DFT results

Sr3Nb2O8 (space group R-3m) / r2SCANh (remark: the crystal is unstable) / −ΔE_rxn with Si(s): 2.62 eV per Si atom